Simulation summary

Within DFT-PBEsol, KSrCO$_3$F (P-6m2, no. 187) (uniaxial strain ε = -0.75% along [0001]) (remark: without LO-TO splitting) is found to have a top zone-centre optical mode of 1430 cm⁻¹.
ordered In$_{0.5}$Al$_{0.5}$As$_{0.5}$Sb$_{0.5}$ (R3m, no. 160) was studied in DFT-PBE, where its lattice parameter a equals 4.357 Å, its lattice parameter c equals 21.57 Å, its mass density equals 4.756 g/cm^3 and its average nearest-neighbour interatomic distance equals 2.641 Å.
RhAl2 (P4/mmm) was studied in revPBE, where its density of states within about 0.2 eV of the Fermi energy equals 0.428 states/eV per atom, its ⟨v$_F$⟩ equals 7.067 10⁵ m/s, its G$_{Hill}$ equals 62.40 GPa, its VRH Young's modulus equals 160.0 GPa, its single-crystal elastic constant C11 equals 238.5 GPa and its single-crystal elastic constant C12 equals 31.42 GPa.
wurtzite ZnSe (P63mc) was studied in PBE+D4, where its E$_{form}$ equals -0.67 eV atom⁻¹. As measured, ZnSe (F-43m) has a formation enthalpy of -163 kJ/mol (298 K).
ordered Mg$_2$Cd$_{0.5}$Zn$_{0.5}$As$_2$ (Pm, no. 6) ((100) in-plane biaxial strain of -1%) was studied in PET-OMat-S+D3(BJ) (machine-learned potential), where its strain energy E$_s$ equals 1.263 meV atom⁻¹ and its direction-averaged in-plane stress σ$_{ip}$ (positive for tension) equals -1.008 GPa.
Within HSE06@PBE, ordered Ge$_{0.5}$Si$_{0.5}$O$_2$ (P321, no. 150) (P321-type order, 25% pairs of dissimilar atoms) is found to have a calculated bandgap of 5.86 eV.
Within DFT-PBE, YLuO$_3$ (P3m1, no. 156) (P3m1-type order, 50% pairs of dissimilar atoms) is found to have a lattice parameter a of 3.638 Å, a lattice parameter c of 17.59 Å, a mass density of 7.706 g/cm^3 and an average nearest-neighbour interatomic distance of 2.258 Å.
AuAlNCl (R3m, no. 160) (keeping the AgAlNCl lattice) was studied in PBE+D3(BJ), where its average nearest-neighbour interatomic distance equals 2.086 Å and its average distance from the Au site to its 3 nearest neighbors equals 2.200 Å.
Ba$_4$TiCr$_3$O$_{12}$ (Cmmm, no. 65) was studied in PBE+U, where its lattice parameter a equals 7.981 Å, its cell parameter along the b axis equals 16.06 Å and its lattice parameter c equals 3.971 Å.
ordered Ga$_{0.4}$Al$_{0.6}$P$_{0.6}$As$_{0.4}$ (Cm, no. 8) was studied in GFN1-xTB (tight binding), where its atomic volume equals 22.0 Å3/atom.
ordered InTe$_{0.25}$Se$_{0.375}$S$_{0.375}$ (Pm, no. 6) ((001) in-plane biaxial strain of +0.5%) was studied in PBE+D3(BJ), where its lattice parameter a equals 7.004 Å, its cell parameter along the b axis equals 4.061 Å, its lattice parameter c equals 16.71 Å, its mass density equals 5.265 g/cm^3, its average nearest-neighbour interatomic distance equals 2.618 Å and its d$_{min}$(S–first shell) equals 2.533 Å.
Mn3AlC (Pm-3m) was studied in DFT-PBE, where its atomic volume equals 11.0 Å3/atom.
PtCuAl$_4$ (P4/mmm, no. 123) (at a pressure of 4 GPa) was studied in EAM (force field), where its atomic volume equals 16.5 Å3/atom.
Within DFT-PBEsol, TiMoRe2 (Fm-3m) (-3% biaxial strain in the (110) plane) is found to have a density of states within about 0.2 eV of the Fermi energy of 0.389 states/eV per atom, a ⟨v$_F$⟩ of 4.194 10⁵ m/s, a strain energy E$_s$ of 48.85 meV atom⁻¹ and a direction-averaged in-plane stress σ$_{ip}$ (positive for tension) of -18.30 GPa.
Within DFT-PBEsol, InGaAlP$_3$ (P3m1, no. 156) is found to have a mass density of 3.843 g/cm^3, an average nearest-neighbour interatomic distance of 2.386 Å, a lattice parameter a of 3.952 Å, a lattice parameter c of 9.724 Å and an average distance from the P site to its 4 nearest neighbors of 2.425 Å.
Within PET-OMat-S (machine-learned potential), Ni$_2$CuIn$_3$ (Cmmm, no. 65) is found to have a compression modulus of 92 GPa.